With r2SCAN, we obtain for Cr at the vanadium position (Cr_V) (next to 1 Rh and 13 V) in tetragonal V7Rh (No. 139) (1 out of 28) a density of states within about 0.4 eV of the Fermi energy of 0.924 states/eV per atom.
With r2SCAN, we obtain for Al substituting for Si in Y3Si2 (P4/mbm) (25% Al) an a of 7.599 Å, a unit-cell edge length c of 4.247 Å, an average distance from the dopant atom to the nearest neighboring atom of 2.521 Å and a relative change in volume per atom of 2.801 %.
With r2SCAN, we obtain for a neutral missing Ba atom (VBa) (site 2 of 2) in rhombohedral Ba6Pt2PdAu (No. 146) (30-atom host supercell, chemical potentials taken from the elemental phases) a formation enthalpy of 2.51 eV.
Calculations on cubic VRhSb (No. 216) with HSE06 yield a density of states within about 0.4 eV of the Fermi energy of 0.509 states/eV per atom, a spin polarisation in the vicinity of the Fermi level of 27.85 % and a largest local magnetic moment (spin contribution) of 1.703 μB.
With r2SCAN, we obtain for O at the F position (OF) in monoclinic NiS6F2 (No. 12) (1 out of 8) a net μ_spin per cell of 1 μB and a largest local magnetic moment (spin contribution) of 0.539 μB.
With WC, we obtain for Sb at the Nb position (SbNb) (next to 3 C) in trigonal Nb4Al2CN (No. 164) (25% Sb substitution) a density of states within about 0.4 eV of the Fermi energy of 0.499 states/eV per atom.
With r2SCAN, we obtain for Ti at the vanadium position (Ti_V) in trigonal VTe2 (vanadium ditelluride) (No. 164) (1 out of 9) (remark: doubtful: it includes the strain energy of another functional's geometry) a substitutional energy of -1.34 eV.
Calculations on I at the Cl position (ICl) in a sheet of ScOCl (scandium oxychloride) (1 out of 8) with r2SCAN yield a substitutional energy of 1.16 eV.
Calculations on cubic ordered Sn0.5Ge2Si0.5N4 (No. 216) with r2SCAN (remark: doubtful) yield an E_form of -0.11 eV/atom.
Calculations on tetragonal Hf2ZrSnO8 (No. 111) with r2SCAN (remark: doubtful: two programs disagree under PBEsol) yield a CBM effective mass of 1.31 m_e.
With WC, we obtain for orthorhombic SrPbCa2Zn2S6 (No. 38) (remark: doubtful: it includes the strain energy of another functional's geometry) an E_form of -1.40 eV/atom.
Calculations on Pb substituting for Sb in Mg2Pt5Sb (Pbam) (1 in 4) with HSE06 yield a density of states within about 0.4 eV of the Fermi energy of 0.253 states/eV per atom.
With WC, we obtain for cubic MgBeC (No. 216) a volume per atom of 9.9 Å^3/atom.
With MACE-MPA-0 (machine-learned potential), we obtain for triclinic Rb2K2LiAgAs2 (No. 2) a volume per atom of 32.0 Å^3/atom.
With r2SCAN, we obtain for Br at the B position (BrB) in tetragonal Nb3B2 (No. 127) (1 out of 12) a density of states within about 0.4 eV of the Fermi energy of 0.305 states/eV per atom.
Calculations on α-strontium uranate with PBEsol (remark: doubtful) yield a CBM effective mass of 4.43 m_e.
Calculations on Nb at the Ba position (NbBa) in cubic barium stannate (1 out of 8) with PBEsol yield an a of 4.154 Å and a relative change in volume per atom of 2.314 %.
Calculations on U4Co3PtSn2 (Amm2) with r²SCAN+SOC (remark: doubtful) yield a net spin moment of 0.23 Bohr magnetons per atom.
Calculations on a neutral Ge vacancy (site 4 of 14) in Ge7Si (Pm) (32-atom cell, Si-rich) with HSE06 (remark: doubtful: it includes the strain energy of another functional's geometry) yield a formation enthalpy of 3.04 eV.
Calculations on hexagonal Hf2Co12P7 (No. 174) with r2SCAN yield a density of states within about 0.4 eV of the Fermi energy of 0.412 states/eV per atom, a spin polarisation in the vicinity of the Fermi level of 14.42 % and a largest local magnetic moment (spin contribution) of 1.258 μB.
Calculations on a neutral Sr-on-Mg antisite defect (SrMg) (next to 8 Mg and 2 Pt) in triclinic SrMg11Pt (No. 2) (simulation box of 26 atoms) with r2SCAN yield a density of states within about 0.4 eV of the Fermi energy of 0.464 states/eV per atom.
With LDA, we obtain for a neutral N vacancy (4-fold site) in Al3NP2 (P3m1) (36-atom cell) (remark: doubtful) a net μ_spin per cell of 0.005 μB and a largest local magnetic moment (spin contribution) of 0.000 μB.
Calculations on a neutral La-on-Cu antisite defect (LaCu) in A-site-ordered perovskite LaFe4Cu3O12 (40-atom host supercell, chemical potentials taken from the elemental phases) with OFR2 (remark: doubtful: it includes the strain energy of another functional's geometry) yield a formation enthalpy of -5.91 eV.
Calculations on SrY3Au4Al4 (Pm) with v2-sregTM yield a density of states within about 0.4 eV of the Fermi energy of 0.556 states/eV per atom.
Calculations on the orthorhombic Hg3S2Se (010) surface (No. 36) (film 3.6 angstroms in thickness) with r2SCAN yield an electron affinity (EA) of 4.42 eV.
Calculations on a neutral Co-on-Os antisite defect (CoOs) in tetragonal Sr2CoOsO6 (simulation box of 40 atoms) with PBEsol (remark: doubtful) yield a density of states within about 0.4 eV of the Fermi energy of 0.679 states/eV per atom, a spin polarisation in the vicinity of the Fermi level of -52.39 %, a net μ_spin per cell of 9.046 μB and a largest local magnetic moment (spin contribution) of 2.484 μB.
Calculations on Co8SiGe3 (Pm) with HSE06 (remark: doubtful: it includes the strain energy of another functional's geometry) yield an E_form of -0.05 eV/atom.
Calculations on La at the Y position (LaY) in orthorhombic YNiGe (No. 62) (1 out of 8) with PBEsol yield a density of states within about 0.4 eV of the Fermi energy of 0.601 states/eV per atom.
With LDA, we obtain for Sb substituting for Te in CsRbHgTe (F-43m) (1 in 8) a net μ_spin per cell of 1 μB.
Calculations on a (010)-oriented surface of orthorhombic Mn2B (dimanganese boride) (No. 70) (film 5.3 angstroms in thickness) with LDA (remark: doubtful) yield a density of states within about 0.2 eV of the Fermi energy of 1.089 states/eV per atom, a spin polarisation in the vicinity of the Fermi level of 4.97 % and a largest local magnetic moment (spin contribution) of 3.346 μB.
With r2SCAN, we obtain for the (11-20) surface of SrMgIrO6 (P312) (10.4 Å film) an electron affinity (EA) of 5.23 eV.
Calculations on monoclinic AsP3Se6 (No. 8) with rev-vdW-DF2 yield a hole effective mass (harmonic mean over directions) of 0.344 m_e.